With r2SCAN+rVV10, we obtain for Ga2InTe3 (space group C2/m, monoclinic) a ratio of bulk to shear moduli (K/G) of 1.69, a longitudinal elastic wave velocity (v_l) of 2.70 km s⁻¹, a v_t of 1.56 km s⁻¹, a v_m of 1.73 km s⁻¹, a θ_D of 162 K and a glass limit of κ_lat of 0.32 W/(m K).
With r2SCAN+U, we obtain for Ca5Co2O12Sc2 (space group C2, monoclinic) a ratio of bulk to shear moduli (K/G) of 1.76, a longitudinal elastic wave velocity (v_l) of 7.24 km s⁻¹, a v_t of 4.12 km s⁻¹, a v_m of 4.58 km s⁻¹, a θ_D of 592 K and a glass limit of κ_lat of 1.6 W/(m K).